Calculated properties

surface decomposition of CH3C(CH2)NH2* to CH3C(CH2)NH* + H* on the Si termination of NiSi2(111) by rev-vdW-DF2 => N-H separation at the saddle point for the dissociating bond 1.49 Å, rigid-slab imaginary frequency at the first-order saddle point, given as a positive number 909 cm^-1, net Bader charge of the adsorbate at the transition state -0.61 e, ZPE(TS) − ZPE(reactant state) -0.18 eV
reaction Mo((CH3)3CNH)((CH3)3CN)(NH)* → Mo((CH3)3CNH2)((CH3)3CN)N* on Mo/N-terminated β-Mo2N(001) by rev-vdW-DF2 => N-H separation at the saddle point for the dissociating bond 1.37 Å, nitrogen-hydrogen distance in the activated complex (bond being formed) 1.34 Å, rigid-slab imaginary frequency at the first-order saddle point, given as a positive number 1478 cm^-1, net Bader charge of the adsorbate at the transition state -1.01 e, ZPE(TS) − ZPE(reactant state) -0.12 eV